Computed values

We ran r2SCAN+rVV10 on the reaction [C2H3O2]* + HfCp2Me2 → Me* + [C2H3O2]Hf(C5H5)2Me* (HfCp2Me2 = bis(cyclopentadienyl)dimethylhafnium) at a full inhibitor layer of acetic acid (bound by AcOH → C2H3O2* + ½ H2; 6.7 per nm²) on clean Cu(111) (1.48 nm² supercell) and found that its TS bond length of the reacting Hf–O pair is 2.12 Å, its TS bond length of the reacting Hf–C pair is 3.06 Å and its TS bond length of the reacting C–Cu pair is 3.38 Å.
When the reaction HfCl4 → HfCl3* + Cl* at a full inhibitor layer of benzoic acid (bound by PhCOOH + OH* → C7H5O2* + H2O; 5.0 per nm²) on amorphous HfO2 film surface with an areal OH density of 6.7/nm² (1.19 nm² supercell) is calculated with r2SCAN+rVV10 (remark: one patch of a glass that a learned potential made), the TS bond length of the reacting Hf–O pair is 2.17 Å, the transition-state Cl-Hf distance of the reacting pairs, shorter of the two is 2.52 Å and the transition-state Cl-Hf distance of the reacting pairs, longer of the two is 3.18 Å.